Relaxed structures from a DFT study of B on Al's site at the As core of the 30° Shockley partial in AlAs (F-43m)

They can include metastable forms and reference structures, such as a clean host or a free molecule. Learned potentials proposed many of the starting structures, and made any amorphous part.

The defect in the dipole's cell (Al287As288B, charge -2), relaxed in r2SCAN:
576
Lattice="21.4726 -19.6914 0.9582 20.3661 19.6914 -0.876 0 0 16.0645" pbc="T T T"
As 12.509 9.39 -0.377
Al 14.842 10.213 -0.255
Al 28.774 10.252 -0.309
As 17.215 6.136 -0.211
As 24.19 6.136 -0.179
Al 19.538 6.952 -0.176
Al 26.501 6.955 -0.232
As 19.516 9.41 -0.187
As 26.47 9.411 -0.232
Al 21.838 10.231 -0.18
As 14.872 12.681 -0.228
Al 17.204 13.503 -0.151
Al 24.165 13.515 -0.166
Al 24.258 3.679 -0.125
As 21.845 12.689 -0.14
As 17.264 15.964 -0.06
As 24.197 15.97 -0.083
Al 19.597 16.802 -0.033
Al 15.158 0.412 0.052
Al 26.902 -2.866 0.216
As 12.852 -0.371 0.238
Al 12.987 -2.864 0.287
As 29.342 -6.963 0.38
As 31.69 -3.602 0.367
Al 10.753 -6.301 0.461
Al 31.67 -6.09 0.471
As 10.779 -3.897 0.464
As 8.407 -7 0.602
Al 6.143 -2.875 0.736
Al 34.045 -2.822 0.827
As 6.264 -0.425 0.998
Al 3.993 0.419 1.016
As 41.231 -0.425 1.076
Al 38.949 0.415 1.134
As 34.21 -0.376 1.228
As 4.248 2.877 1.227
Al 6.624 3.636 1.311
As 6.664 6.113 1.391
Al 34.542 3.752 1.482
As 34.583 6.201 1.522
As 32.233 3.022 1.635
Al 9.015 6.895 1.552
Al 11.345 10.249 1.604
As 11.486 2.506 1.705
As 13.684 6.073 1.703
Al 29.954 7.013 1.657
As 29.941 9.454 1.677
As 9.823 -0.533 1.764
Al 13.738 3.589 1.783
Al 27.721 3.685 1.825
As 20.714 6.14 1.837
As 27.662 6.145 1.77
Al 16.015 6.92 1.784
Al 23.03 6.959 1.829
As 16.012 9.389 1.763
As 23.004 9.417 1.823
Al 18.341 10.217 1.819
Al 25.321 10.243 1.784
As 25.327 12.7 1.822
As 30.076 -0.431 1.914
B 11.758 0.332 1.927
As 18.467 2.866 1.88
As 25.418 2.859 1.89
Al 20.779 3.682 1.894
As 18.361 12.68 1.857
Al 20.686 13.507 1.876
Al 23.055 16.807 1.943
As 16.346 -0.418 2.044
As 23.25 -0.42 2.037
Al 18.627 0.413 2.024
Al 25.556 0.402 2.001
As 20.733 15.967 1.963
As 18.747 -16.813 2.212
Al 21.066 -15.983 2.178
As 21.137 -13.521 2.25
Al 21.137 -6.147 2.247
As 21.078 -3.69 2.175
Al 16.446 -2.872 2.181
Al 23.393 -2.876 2.177
Al 16.525 -12.683 2.31
Al 23.464 -12.705 2.262
As 16.528 -10.228 2.335
As 23.488 -10.243 2.283
Al 18.842 -9.417 2.286
Al 25.82 -9.438 2.331
As 18.821 -6.96 2.266
As 25.81 -6.974 2.294
Al 14.19 -6.167 2.329
As 14.161 -3.716 2.261
As 28.095 -3.695 2.266
Al 30.418 -2.834 2.302
Al 32.209 0.669 2.301
Al 28.14 -6.156 2.363
Al 9.646 -2.958 2.412
As 30.5 -10.306 2.465
Al 11.906 -9.473 2.451
As 11.906 -7.043 2.465
As 32.838 -6.957 2.51
Al 7.274 -6.152 2.628
Al 35.181 -6.166 2.727
As 7.306 -3.696 2.698
As 35.236 -3.702 2.817
Al 37.591 -2.888 2.916
As 2.786 -0.421 2.968
Al 7.688 0.328 2.971
Al 0.517 0.423 3.027
As 37.809 -0.432 3.128
Al 35.51 0.371 3.225
As 7.849 2.79 3.311
As 35.66 2.854 3.449
Al 10.234 3.498 3.596
As 10.203 6.012 3.565
Al 33.429 7.015 3.55
As 12.514 9.401 3.633
Al 31.141 3.832 3.676
As 31.101 6.265 3.665
Al 12.51 6.918 3.683
Al 28.781 10.261 3.7
As 12.727 -0.34 3.795
As 14.967 2.862 3.823
As 28.886 2.862 3.823
As 17.216 6.136 3.805
As 24.192 6.139 3.837
Al 19.539 6.952 3.839
Al 26.502 6.967 3.781
As 19.519 9.41 3.828
As 26.474 9.422 3.782
Al 14.846 10.224 3.759
Al 21.84 10.232 3.834
As 14.869 12.693 3.788
Al 24.169 13.52 3.842
As 21.945 2.86 3.915
Al 17.282 3.678 3.871
Al 24.252 3.68 3.89
As 21.85 12.69 3.871
Al 17.204 13.509 3.868
As 24.21 15.975 3.916
As 26.687 -0.423 4.041
Al 15.066 0.408 3.957
Al 22.074 0.403 4.032
Al 28.99 0.383 3.959
As 17.261 15.97 3.966
Al 19.596 16.806 3.989
As 19.77 -0.414 4.053
As 22.215 -16.807 4.177
Al 17.595 -15.992 4.237
Al 24.556 -15.985 4.192
As 17.595 -3.684 4.206
As 24.574 -3.698 4.208
Al 19.9 -2.869 4.171
Al 26.896 -2.872 4.242
Al 12.943 -2.815 4.188
As 17.665 -13.526 4.304
As 24.626 -13.522 4.269
Al 19.982 -12.704 4.268
Al 26.972 -12.732 4.341
As 26.998 -10.258 4.349
As 20 -10.242 4.291
Al 22.321 -9.427 4.289
As 15.344 -6.957 4.342
As 22.306 -6.967 4.263
Al 24.631 -6.156 4.288
Al 17.653 -6.139 4.273
Al 15.368 -9.41 4.354
Al 29.337 -9.446 4.448
As 29.346 -6.963 4.394
As 10.718 -3.767 4.441
As 31.703 -3.596 4.379
As 13.061 -10.232 4.459
Al 10.734 -6.199 4.457
Al 31.674 -6.088 4.484
As 8.413 -6.986 4.611
Al 6.154 -2.849 4.738
Al 34.081 -2.855 4.831
As 6.236 -0.393 4.869
Al 32.276 0.669 4.891
Al 3.971 0.427 4.959
As 41.217 -0.42 5.116
Al 38.921 0.411 5.178
As 4.254 2.88 5.228
As 34.411 -0.446 5.267
Al 6.639 3.631 5.308
As 6.67 6.11 5.388
Al 34.564 3.758 5.479
As 34.593 6.206 5.532
Al 9.022 6.885 5.545
Al 11.347 10.25 5.618
As 9.428 -0.542 5.703
As 11.439 2.814 5.693
As 32.276 3.001 5.655
As 13.708 6.132 5.72
Al 29.95 7.037 5.689
As 29.936 9.48 5.702
Al 13.752 3.666 5.797
Al 27.713 3.695 5.815
As 27.66 6.156 5.783
Al 16.035 6.949 5.8
Al 23.025 6.953 5.845
As 16.025 9.412 5.777
As 22.998 9.41 5.839
Al 18.353 10.229 5.834
Al 25.313 10.235 5.801
As 25.309 12.688 5.836
Al 11.622 0.361 5.929
As 18.454 2.863 5.901
As 25.412 2.862 5.902
Al 20.771 3.674 5.914
As 20.708 6.134 5.854
As 18.373 12.689 5.87
Al 20.699 13.515 5.89
As 16.223 -0.403 6.023
As 30.271 -0.365 5.958
Al 18.546 0.406 6.021
Al 25.524 0.403 6.028
As 20.756 15.974 5.974
Al 23.084 16.813 5.951
As 23.227 -0.424 6.056
As 18.741 -16.814 6.23
Al 21.063 -15.986 6.196
As 21.071 -3.69 6.192
As 14.088 -3.641 6.239
Al 16.395 -2.854 6.19
Al 23.386 -2.877 6.195
As 21.139 -13.523 6.268
Al 16.531 -12.678 6.326
Al 23.467 -12.705 6.279
As 23.493 -10.241 6.299
Al 18.844 -9.414 6.302
Al 25.825 -9.431 6.343
As 18.818 -6.957 6.282
As 25.82 -6.966 6.309
Al 14.157 -6.106 6.33
Al 21.133 -6.146 6.264
As 28.122 -3.674 6.279
Al 30.449 -2.798 6.316
As 16.53 -10.223 6.351
Al 28.153 -6.142 6.377
Al 9.536 -2.846 6.415
As 30.504 -10.312 6.472
Al 11.887 -9.405 6.472
As 11.863 -6.953 6.486
As 32.837 -6.956 6.526
Al 7.251 -6.169 6.636
As 7.261 -3.732 6.704
Al 35.179 -6.164 6.752
As 35.226 -3.7 6.858
Al 37.579 -2.88 6.942
Al 7.53 0.377 6.881
As 2.86 -0.414 6.981
Al 0.572 0.418 7.041
As 37.761 -0.42 7.182
Al 35.463 0.435 7.308
As 7.812 2.82 7.333
As 35.661 2.894 7.475
Al 10.183 3.581 7.632
As 10.184 6.071 7.604
Al 33.425 7.014 7.554
Al 31.118 3.768 7.666
As 31.11 6.219 7.668
Al 12.51 6.933 7.706
As 12.516 9.413 7.653
Al 28.776 10.281 7.72
As 14.946 2.861 7.84
As 28.851 2.886 7.828
As 17.214 6.138 7.823
Al 26.501 6.965 7.8
As 19.519 9.412 7.845
As 26.473 9.423 7.799
Al 14.851 10.227 7.776
As 14.879 12.692 7.804
Al 29.021 0.435 7.91
As 21.944 2.858 7.933
Al 17.266 3.677 7.891
Al 24.254 3.68 7.908
As 24.189 6.139 7.854
Al 19.537 6.952 7.857
Al 21.841 10.234 7.852
As 21.851 12.693 7.89
Al 17.213 13.51 7.881
Al 24.172 13.522 7.862
As 24.216 15.98 7.942
As 19.737 -0.413 8.044
As 26.72 -0.415 8.027
Al 15.059 0.403 8.041
Al 22.048 0.4 8.041
As 17.277 15.969 7.973
Al 19.613 16.805 7.999
As 12.753 -0.407 8.06
As 22.226 -16.809 8.187
Al 24.566 -15.989 8.198
As 17.571 -3.679 8.205
As 24.58 -3.693 8.22
Al 19.881 -2.867 8.18
Al 26.904 -2.867 8.25
Al 17.605 -15.983 8.259
As 17.669 -13.518 8.321
As 24.634 -13.525 8.283
Al 19.987 -12.701 8.285
Al 26.977 -12.728 8.343
As 20.004 -10.239 8.306
Al 22.325 -9.425 8.304
As 22.309 -6.964 8.278
As 15.325 -6.939 8.334
Al 24.634 -6.153 8.302
Al 17.639 -6.135 8.281
Al 12.925 -2.85 8.268
As 27 -10.256 8.359
Al 15.358 -9.397 8.358
As 29.345 -6.966 8.409
As 31.692 -3.603 8.399
As 13.051 -10.225 8.455
Al 29.339 -9.449 8.457
Al 10.688 -6.096 8.493
Al 31.672 -6.09 8.502
As 10.626 -3.636 8.489
As 8.397 -6.968 8.632
Al 6.173 -2.876 8.757
Al 34.047 -2.822 8.86
As 6.354 -0.419 8.903
Al 4.062 0.416 8.988
As 41.259 -0.423 9.118
Al 38.968 0.413 9.173
As 4.255 2.878 9.244
As 34.21 -0.377 9.263
Al 6.614 3.675 9.317
As 6.662 6.144 9.407
Al 34.543 3.754 9.509
As 34.585 6.204 9.542
Al 9.009 6.922 9.582
Al 11.349 10.259 9.639
As 11.407 2.795 9.703
As 32.234 3.024 9.665
As 13.699 6.122 9.74
Al 29.953 7.025 9.687
As 29.936 9.47 9.706
Al 13.729 3.651 9.816
As 27.662 6.15 9.8
Al 16.028 6.945 9.818
As 16.022 9.41 9.796
Al 25.313 10.236 9.818
As 30.077 -0.432 9.944
As 18.453 2.862 9.915
As 25.417 2.859 9.92
Al 20.768 3.677 9.928
Al 27.72 3.688 9.856
As 20.708 6.135 9.871
Al 23.025 6.954 9.862
As 22.998 9.412 9.856
Al 18.351 10.229 9.851
As 18.371 12.691 9.89
As 25.31 12.689 9.858
Al 20.698 13.516 9.908
Al 18.573 0.405 10.043
Al 25.546 0.401 10.027
As 20.755 15.976 9.996
Al 23.084 16.815 9.974
As 16.271 -0.41 10.059
As 23.236 -0.421 10.057
Al 11.582 0.351 10.136
As 18.756 -16.814 10.244
Al 21.077 -15.987 10.209
As 21.067 -3.686 10.198
Al 16.4 -2.863 10.208
Al 23.385 -2.876 10.205
As 21.145 -13.525 10.282
Al 16.524 -12.675 10.339
Al 23.473 -12.708 10.293
As 23.494 -10.246 10.315
Al 18.84 -9.412 10.314
As 18.813 -6.954 10.289
As 25.813 -6.976 10.325
Al 21.13 -6.144 10.275
As 14.1 -3.681 10.28
As 28.098 -3.699 10.298
Al 30.419 -2.836 10.334
Al 32.208 0.671 10.331
As 16.524 -10.216 10.358
Al 25.825 -9.44 10.359
Al 28.144 -6.161 10.395
Al 14.162 -6.132 10.354
As 30.501 -10.286 10.498
Al 11.883 -9.405 10.468
As 11.856 -6.954 10.474
As 32.842 -6.95 10.543
Al 9.556 -2.844 10.612
Al 7.253 -6.167 10.667
As 7.268 -3.728 10.746
Al 35.186 -6.161 10.76
As 35.242 -3.698 10.849
Al 37.598 -2.886 10.948
As 2.883 -0.411 10.993
Al 7.49 0.403 10.966
Al 0.583 0.415 11.057
As 9.646 -0.527 11.24
As 37.815 -0.431 11.16
Al 35.515 0.372 11.256
As 7.772 2.853 11.338
As 35.663 2.856 11.476
Al 10.155 3.568 11.642
As 10.177 6.063 11.624
Al 33.428 7.017 11.562
Al 31.14 3.832 11.704
As 31.1 6.266 11.692
Al 12.503 6.927 11.724
As 12.513 9.409 11.671
Al 28.778 10.255 11.736
As 17.213 6.135 11.839
Al 26.5 6.963 11.813
As 26.471 9.417 11.815
Al 14.846 10.229 11.793
As 14.872 12.697 11.822
As 14.95 2.847 11.854
As 21.943 2.857 11.944
As 28.886 2.862 11.852
Al 17.266 3.676 11.905
Al 24.25 3.677 11.921
As 24.19 6.136 11.868
Al 19.536 6.95 11.873
As 19.517 9.41 11.861
Al 21.839 10.231 11.868
As 21.848 12.69 11.908
Al 17.207 13.512 11.9
Al 24.167 13.518 11.881
Al 28.987 0.382 11.987
As 17.267 15.973 11.998
As 24.208 15.976 11.967
Al 19.604 16.808 12.018
As 19.756 -0.413 12.067
As 26.684 -0.425 12.066
Al 15.151 0.392 12.095
Al 22.063 0.4 12.053
As 22.228 -16.811 12.208
Al 24.567 -15.993 12.219
As 17.584 -3.683 12.22
As 24.572 -3.7 12.234
Al 19.891 -2.868 12.194
As 12.879 -0.435 12.182
Al 17.6 -15.992 12.265
As 17.667 -13.524 12.329
As 24.634 -13.528 12.302
Al 19.985 -12.705 12.296
As 20.001 -10.242 12.317
Al 22.323 -9.428 12.318
As 22.305 -6.967 12.29
Al 24.63 -6.159 12.318
Al 17.645 -6.138 12.296
Al 12.967 -2.881 12.321
Al 26.894 -2.874 12.27
Al 26.974 -12.723 12.37
As 26.999 -10.252 12.383
Al 15.364 -9.401 12.376
As 29.347 -6.962 12.431
As 15.333 -6.945 12.359
As 31.704 -3.595 12.411
As 13.058 -10.23 12.45
Al 29.339 -9.446 12.489
Al 10.726 -6.199 12.537
Al 31.675 -6.087 12.519
As 10.702 -3.771 12.565
As 8.406 -6.995 12.651
Al 6.159 -2.873 12.783
Al 34.082 -2.854 12.862
Al 32.273 0.67 12.919
As 6.296 -0.412 12.967
Al 4.02 0.417 13.042
As 41.242 -0.417 13.135
Al 38.937 0.412 13.202
As 34.409 -0.444 13.295
As 4.246 2.878 13.273
Al 6.607 3.672 13.343
As 6.659 6.138 13.435
Al 34.564 3.758 13.504
As 34.59 6.205 13.55
Al 9.015 6.888 13.617
As 11.395 2.762 13.714
As 32.275 3.001 13.684
Al 29.948 7.023 13.72
As 29.938 9.463 13.733
Al 11.345 10.249 13.658
Al 13.726 3.63 13.827
Al 27.712 3.689 13.845
As 13.692 6.105 13.754
As 27.658 6.149 13.814
Al 16.022 6.936 13.832
As 16.018 9.401 13.81
Al 25.311 10.227 13.835
As 18.464 2.862 13.927
As 25.411 2.859 13.932
Al 20.777 3.677 13.944
As 20.709 6.135 13.887
Al 23.026 6.951 13.877
As 22.995 9.408 13.872
Al 18.347 10.223 13.866
As 18.368 12.684 13.904
As 25.305 12.679 13.875
Al 20.694 13.512 13.924
As 30.267 -0.366 13.987
As 20.747 15.971 14.011
Al 23.071 16.812 13.994
As 16.318 -0.418 14.117
As 23.227 -0.425 14.078
Al 18.61 0.408 14.079
Al 25.523 0.4 14.054
Al 21.07 -15.989 14.226
As 21.071 -3.691 14.214
Al 16.436 -2.87 14.235
Al 23.386 -2.879 14.222
Al 11.63 0.336 14.192
As 18.746 -16.814 14.26
As 21.141 -13.525 14.298
Al 23.469 -12.708 14.31
As 23.492 -10.243 14.331
Al 18.843 -9.415 14.328
As 18.817 -6.959 14.304
As 25.819 -6.967 14.342
Al 21.133 -6.148 14.29
As 14.138 -3.68 14.33
As 28.12 -3.674 14.31
Al 30.448 -2.798 14.347
Al 16.53 -12.68 14.35
As 16.529 -10.225 14.371
Al 25.825 -9.434 14.38
Al 14.182 -6.142 14.388
Al 28.151 -6.142 14.411
As 30.502 -10.31 14.524
Al 11.906 -9.472 14.488
As 11.906 -7.043 14.494
As 32.836 -6.957 14.562
Al 9.574 -3.009 14.636
Al 7.25 -6.194 14.678
Al 35.178 -6.165 14.786
As 7.251 -3.753 14.764
As 35.225 -3.7 14.889
Al 37.577 -2.88 14.971
As 2.856 -0.416 15.033
Al 0.567 0.418 15.076
Al 7.37 0.397 15.055
As 37.759 -0.418 15.201
As 9.576 -0.607 15.265
Al 35.461 0.438 15.334
As 7.784 2.827 15.36
As 35.657 2.898 15.505
Al 33.432 6.987 15.586
Al 10.199 3.471 15.71
Al 31.117 3.76 15.698
As 10.187 5.995 15.661
As 31.11 6.209 15.7
Al 12.498 6.903 15.743
Al 29.02 0.432 15.941
As 14.968 2.855 15.861
As 28.85 2.882 15.86
Al 17.282 3.679 15.916
As 21.951 2.859 15.963
As 19.786 -0.417 16.094
As 26.718 -0.415 16.058
Al 22.082 0.402 16.08
As 22.222 -16.81 16.227
Al 24.56 -15.99 16.244
As 17.607 -3.695 16.245
Al 19.908 -2.873 16.216
Al 17.603 -15.983 16.287
As 17.666 -13.518 16.35
As 24.628 -13.526 16.32
Al 19.983 -12.7 16.313
As 20 -10.238 16.336
Al 22.322 -9.425 16.334
As 22.306 -6.964 16.307
Al 24.632 -6.153 16.334
Al 17.658 -6.149 16.317
As 24.578 -3.693 16.251
Al 26.971 -12.732 16.397
As 26.997 -10.259 16.402
Al 15.368 -9.425 16.394
As 15.351 -6.972 16.379
As 13.064 -10.261 16.487
Al 29.334 -9.446 16.501
